crystal & space group & case & method & remark & result \\
\hline
amorphous InGaO_x (In/Ga = 2/1) & - & Ga atom (bonded to 4 O; 3.80 Å from the defect) at an O vacancy holding two H (charge 0; as two H on metals; the missing O was bonded to 3 In and 1 Ga; nearest metals Ga at 1.9 Å, In at 2.2 Å, In at 2.3 Å, In at 2.5 Å and In at 3.4 Å) & LAK on r2SCAN geometries & such values missed their lab check; a learned potential made the glass & quadrupole coupling C_Q of ⁷¹Ga 19.6 MHz \\
Hf$_{0.5}$Zr$_{0.5}$O$_{2}$ in the tetragonal P42/nmc structure with Ga replacing 6.25% of the cations, charge-balanced by vacancies on 1.56% of the O sites & - & Hf$_{15}$Zr$_{15}$Ga$_{2}$O$_{63}$ SQS supercell, one configuration, matched to the polar phase's (001) plane at +1% biaxial strain, own lowest-energy orientation & r2SCAN+rVV10 & not checked against measurements; the tetragonal cell is distorted, and is tetragonal only on average; the atoms moved further after the cell was relaxed, which leaves some stress & theoretical band gap (counting any defect levels) 4.41 eV \\
gas-phase dissociative electron attachment e⁻ + Ni(CO)3(NCMe) → Ni(CO)2(NCMe)⁻ + CO & - & NCMe: acetonitrile & PBE0-D3(BJ)//ωB97X-D3(BJ) & not checked against measurements & thermochemical threshold energy at 0 K 0.71 eV \\
GaAs & #216 & recoiling As atom, struck atom bonded to 4 Ga, 27.1 eV transferred, single event, 144 atoms per cell, 0 K, initial momentum ~3° off [110] and 33° off the direction to a bonded atom, As lying 4.0 Å downrange at a lateral offset of 0.2 Å & DFT (r2SCAN) & not checked against measurements & potential energy over the perfect crystal's (at the trajectory's highest frame) 20.17 eV \\
a-InGaZnO$_{4}$ cooled at a rate of 3 × 10¹² K/s & - & O atom (bonded to 1 In and 2 Ga; 2.65 Å from the defect) at an O vacancy holding two H (charge +2; as one H on metal and a hydroxyl; the missing O was bonded to 2 In and 1 Zn; nearest metals In at 2.1 Å, Zn at 2.1 Å, In at 2.2 Å, Ga at 2.9 Å and Zn at 3.4 Å) & DFT (r2SCAN) & such values missed their lab check; a learned potential made the glass & quadrupole coupling C_Q of ¹⁷O 4.45 MHz; field-gradient asymmetry η 0.50 \\
Cl ligand loss on Al/Sc-terminated Al$_{3}$Sc(111) (Al(CH$_{3}$CH(CH$_{2}$)CH$_{3}$)Cl$_{2}$* → Al(CH$_{3}$CH(CH$_{2}$)CH$_{3}$)Cl* + Cl*) & - & - & harmonic transition-state theory on rev-vdW-DF2 & this method missed its lab check on barriers & log10 of the forward rate constant in s⁻¹ (200 °C) 11.9; log10 of the forward rate constant in s⁻¹ (300 °C) 12.0; log10 of the forward rate constant in s⁻¹ (400 °C) 12.1; log10 of the backward rate constant in s⁻¹ (300 °C, per site at unit coverages) 10.1; log10 of the reaction probability per collision from the gas (300 °C) 0.0 \\
bare Ru(0001) & - & reaction Ru(EtCp)2 → C14H17Ru* + H* (dissociative adsorption), 1.01 nm² cell & r2SCAN+rVV10 & not checked against measurements & adsorption energy before reaction (negative if bound) -1.80 eV; reaction energy (from the separated reactants to the product) -1.73 eV; reaction energy (from the separated reactants to the product, at the best site found) -1.80 eV \\
gaseous GaMe(CF3)⁺ & - & singlet, cation of: methyl(trifluoromethyl)gallium & ωB97X-D3(BJ) & - & Hirshfeld charge on the Ga atom 0.88 e; Hirshfeld charge on the methyl ligand 0.11 e; Hirshfeld charge on the trifluoromethyl ligand 0.01 e \\
reaction 6 Al(CH3CH(CH2)CH3)3(g) + Ru(CO)4(g) → RuAl6(s) + 9 CH3CH(CH3)CH3(g) + 9 CH3C(CH2)CH3(g) + 4 CO(g) & - & - & ωB97M-V with measured sublimation enthalpies and rev-vdW-DF2's formation energy of the solid & this method missed its lab check & reaction enthalpy at 298 K -0.99 eV \\
amorphous In$_{2}$O$_{3}$ (a-In$_{2}$O$_{3}$) & - & O atom (bonded to 4 In; 3.54 Å from the defect) at an O vacancy holding one H (charge +1; as H on metal; the missing O was bonded to 4 In; nearest metals In at 1.8 Å, In at 2.6 Å, In at 2.6 Å, In at 3.6 Å and In at 3.6 Å) & HSE06 on r2SCAN geometries & such values missed their lab check; a learned potential made the glass; includes a lasting rearrangement of the glass & quadrupole coupling C_Q of ¹⁷O -2.07 MHz \\
Cl substituting for Ru at the Σ9 (221)[1-10] symmetric tilt grain boundary in CsCl-type RuAl & - & substituting for Ru 2.9 Å from the boundary plane, one solute atom per 0.80 nm² & DFT (r2SCAN) & not checked against measurements & segregation energy from a substitutional site in bulk RuAl (negative if bound) -0.82 eV \\
amorphous InGaO_x (In/Ga = 1/5) & - & O atom (neighbours Ga at 1.84 Å (which has 4 O), Ga at 1.90 Å (5 O), Ga at 1.98 Å (6 O)), quenched sample no. 1, free of defects & r2SCAN ΔSCF & not checked against measurements; a learned potential made the glass & core-level O 1s binding-energy shift (relative to its element's mean in the defect-free film) -0.22 eV \\